Within ωB97X-D3(BJ), the post-reaction complex for the gas-phase ligand metathesis TaH2Br3 + AlH3 → TaH3Br2 + AlH2Br (singlet state) is found to have a distance between the Ta and Br atoms whose bond is broken in the reaction of 4.38 Å, a Mayer bond order of the Ta–Br bond broken in the reaction of 0.02, a distance between the Al and H atoms whose bond is broken in the reaction of 1.70 Å, a Mayer bond order of the Al–H bond broken in the reaction of 0.43, a r_Ta–H (bond formed during the reaction) of 1.88 Å and a Mayer bond order (MBO) of the Ta–H bond created during the reaction of 0.50.